Calculated properties

H$_{3}$Se$_{2}$ (P1) | r2SCAN+D3(BJ) | computed bandgap 2.7 eV
XeF$_{3}$ (P2$_{1}$/c) | optB88-vdW | computed bandgap 3.3 eV